First-principles data

We ran MACE-MPA-0 (machine-learned potential) on tetragonal Au$_4$Pd$_3$Y [I4/mmm] and found that its lowest optical phonon at the zone centre (negative if imaginary) is 61.54 cm⁻¹.
When CsLuTe2 [P63/mmc] is calculated with PET-OMat-S (machine-learned potential), the lowest optical phonon at the zone centre (negative if imaginary) is 23.50 cm⁻¹.
When hexagonal CuGdGe [P6$_3$/mmc] is calculated with DFT-r2SCAN, the lowest optical phonon at the zone centre (negative if imaginary) is 41.12 cm⁻¹.
When monoclinic MoTi$_5$C$_6$ [C2/m] is calculated with PET-OMat-S (machine-learned potential), the lowest optical phonon at the zone centre (negative if imaginary) is 177.1 cm⁻¹.
When half-Heusler TiIrAs [F-43m] is calculated with MACE-MPA-0 (machine-learned potential), the lowest optical phonon at the zone centre (negative if imaginary) is 171.0 cm⁻¹.
When CaNi2Ga [P63/mmc] is calculated with DFT-PBEsol, the lowest optical phonon at the zone centre (negative if imaginary) is 45.67 cm⁻¹.
When tetragonal CoZrGe [P4/nmm] is calculated with PET-OMat-S (machine-learned potential), the lowest optical phonon at the zone centre (negative if imaginary) is 118.5 cm⁻¹.
When orthorhombic Zn$_4$BeSe$_3$Te$_2$ [Imm2] is calculated with DFT-PBEsol, the lowest optical phonon at the zone centre (negative if imaginary) is 44.82 cm⁻¹.
We ran DFT-PBEsol on orthorhombic CuZrLa [Cmcm] and found that its lowest optical phonon at the zone centre (negative if imaginary) is 41.26 cm⁻¹.
We ran PET-OMAD-S (machine-learned potential) on orthorhombic Ga$_2$In$_3$PSb$_4$ [Imm2] and found that its lowest optical phonon at the zone centre (negative if imaginary) is 34.98 cm⁻¹.
When tetragonal TiHfSi [P4/nmm] is calculated with PET-OMat-S (machine-learned potential), the lowest optical phonon at the zone centre (negative if imaginary) is 98.39 cm⁻¹.
We ran DFT-PBEsol on orthorhombic Ni$_2$SrSi [Pmmn] and found that its lowest optical phonon at the zone centre (negative if imaginary) is 71.57 cm⁻¹.